Simulation summary

RPBE//r2SCAN+rVV10 gives hydroxylated α-Al2O3(1-102), with 4.1 terminal OH and 4.1 bridging OH per nm², after replacing 8.2 OH per nm² by Cl (1.22 nm² cell) (remark: a rebuilt layer, which a real surface needn't reach; the starting surface has a lower form) a vacuum-level shift ΔE_vac from the unmodified surface, with the slab-interior potential as reference of 1.85 eV.

rev-vdW-DF2//r2SCAN+rVV10 gives the restructured bare (0001) surface of β-Si3N4 following adsorption of 12.0 hydrogen atoms per square nanometer (simulation cell with a 1.50 nm² cross-section parallel to the surface) (remark: a rebuilt layer, which a real surface needn't reach) a vacuum-level shift ΔE_vac from the unmodified surface, with the slab-interior potential as reference of -1.41 eV.

RPBE//r2SCAN+rVV10 predicts that Ge(111) bearing one H per top Ge atom, following adsorption of 4.8 H per nm² (simulation cell with a 1.25 nm² cross-section parallel to the surface) (remark: a rebuilt layer, which a real surface needn't reach; r2SCAN+rVV10 missed its lab check on level shifts) has a vacuum-level shift ΔE_vac from the unmodified surface, with the slab-interior potential as reference of 0.05 eV.